Crystal  System  Method  Remark  Principal component of A(¹⁷O) with the smallest absolute value [MHz]  ¹⁷O principal hyperfine coupling constant (middle by magnitude) [MHz]  Largest-magnitude principal value of the ¹⁷O hyperfine tensor [MHz]  Core-polarization contribution to the ¹⁷O isotropic hyperfine coupling constant [MHz]
monoclinic zirconium(IV) oxide  substitutional fluorine impurity at the oxygen site complexed with a substitutional niobium impurity at the zirconium site (F_O–Nb_Zr), charge 0, spin 1, on the O site with 3 Zr at a mean 2.09 Å, about C1 symmetry, nucleus: O with 3 Zr at 2.13 to 2.25 Å and 1 Nb at 2.20 Å, 2.2 Å from the atom with the most spin  HSE06  -  1.15  -4.30  4.30  1.33
ferroelectric orthorhombic hafnium(IV) oxide  substitutional yttrium impurity at the hafnium site complexed with a substitutional zirconium impurity at the hafnium site (Y_Hf–Zr_Hf), charge +1, spin 1, about C1 symmetry, nucleus: O with 3 Hf at 2.13 to 2.27 Å and 1 O at 2.34 Å, with the most spin  HSE06  the electron may be partly the host's own  17.1  19.3  -119  39.9